Computed values

| crystal | space group | system | method | largest shift of a host atom [Å] |
|---|---|---|---|---|
| LiInW₂O₈ (lithium indium tungstate) | C2/c, No. 15 | neutral O vacancy (V_O) (site 2 of 4), 48-atom host supercell | HSE | 0.996 |
| GaIr₂ | P2/m, No. 10 | neutral H in an interstitial position (Hᵢ), 24-atom host supercell | r²SCAN | 0.141 |
| Pt₉MnSc₂ | P4/mmm, No. 123 | neutral H in an interstitial position (Hᵢ), 24-atom host supercell | r²SCAN | 0.042 |
| PbCd3Se2Te2 | Pm | neutral Se interstitial, 32-atom cell | HSE | 0.999 |
| V₃O₇ (trivanadium heptoxide) | Pmmn, No. 59 | neutral vanadium vacancy (Vac_V) (7-fold site), 40-atom host supercell | rVV10 | 0.487 |
| SnTi₄N₂O | P6̄m2, No. 187 | neutral interstitial N (Nᵢ), 32-atom host supercell | r²SCAN | 0.245 |
| Ag₂Ca₄Sr | P2₁/m, No. 11 | neutral Ca vacancy (V_Ca) (3-fold site), 28-atom host supercell | r²SCAN | 0.577 |
| Sr2GeTe4 | Ama2 | neutral Te vacancy (site 1 of 3), 28-atom cell | HSE | 0.508 |
| AgYBaS₂Se | Cmcm, No. 63 | neutral interstitial Ba (Baᵢ), 36-atom host supercell | r²SCAN | 1.526 |
| Pd₂CsF₅ | C2/c, No. 15 | neutral H in an interstitial position (Hᵢ), 32-atom host supercell | r²SCAN | 1.400 |
| ZnRu₂La₅ | Fmmm, No. 69 | neutral N in an interstitial position (Nᵢ), 32-atom host supercell | r²SCAN | 0.348 |
| In₃As₂Sb | P3̄m1, No. 164 | neutral interstitial Sb (Sbᵢ), 24-atom host supercell | GGA-PBEsol | 0.544 |